Computed values

Mn2Co4GaSi [R-3m], neutral Mn on the Si site (MnSi), supercell size: 32 atoms
functional: r2SCAN meta-GGA
density of states within about 0.4 eV of the Fermi energy: 0.463 states/eV per atom
spin polarisation in the vicinity of the Fermi level: 58.12 %
M_tot per cell: 39.33 Bohr magnetons
maximum atom-resolved spin moment: 3.041 Bohr magnetons

fluorite-type PtAl2 [Fm-3m], neutral Pt vacancy, 48-atom cell
functional: LAK
density of states within about 0.4 eV of the Fermi energy: 0.363 states/eV per atom

Ge2SiC [Pmm2], P substituting for C, 12.5% P
functional: GFN1-xTB (tight binding)
remark: doubtful: the cells may differ in a second way, such as a distortion that only some of them made, so their differences needn't come from the stated change
density of states within about 0.4 eV of the Fermi energy: 0.100 states/eV per atom

VPtSi [F-43m], Al dopant on a Si site (Al_Si), with 12.5% aluminum
functional: GGA-PBEsol
density of states within about 0.4 eV of the Fermi energy: 0.778 states/eV per atom
spin polarisation in the vicinity of the Fermi level: 79.98 %
M_tot per cell: 6.943 Bohr magnetons
maximum atom-resolved spin moment: 1.122 Bohr magnetons